According to r²SCAN+rVV10, the reaction SiH3Cl(g) → SiH3* + Cl* (dissociative adsorption; SiH3 goes to the Ge atom and Cl to the Sn atom) at the two atoms of one dimer (bare Ge and bare Sn) on otherwise H-passivated Ge(001)-2×1 surface (periodic surface cell, 2.56 nm²) has a d_Si-Ge (new bond, final state) of 2.38 Å and a d_Cl-Sn (new bond, final state) of 2.37 Å.